Crystal  Symmetry  System  Theory  Electron effective mass m* [m0]
Hf1 Pt1 S2 Se2  -  two-dimensional crystal, +0.8% in-plane biaxial strain  DFT (r2SCAN)  0.39
Ba1 O6 Pb1 Zr2  P4/mmm, no. 123  +3% [110] uniaxial strain, lateral dimensions fixed  DFT (PBE)  0.46